Calculated properties

When BiRb₂SbSn₂ [P3m1, No. 156] is calculated with SevenNet-l3i5 (machine-learned potential) (remark: without LO-TO splitting), the top zone-centre optical mode is 124 cm-1.
When In₂Zr₃ [R3̄m, No. 166] is calculated with PET-OMat-S (machine-learned potential) (remark: without LO-TO splitting), the top zone-centre optical mode is 177 cm-1.